r²SCAN with HSE06 band edges gives MoRh3 on AlGaN2(10-10) (remark: this method failed its lab check) a φBn of 2.20 eV and a φBp of 1.99 eV.
r²SCAN+rVV10 predicts that Fm-3m Ir(111) on Pn-3m SiC2N4(111) has a shortest interfacial contact distance of 2.16 Å.
r²SCAN+rVV10 predicts that the β-MoTe2(001)/thortveitite-type In2Si2O7(010) interface (remark: this method failed a lab check: work of separation) has an ideal work of separation of 0.76 J/m2.
r²SCAN with HSE06 band edges predicts that MgB2 on 4H-SiC(0001) (remark: this method failed its lab check) has a φBn of 1.89 eV and a φBp of 1.25 eV.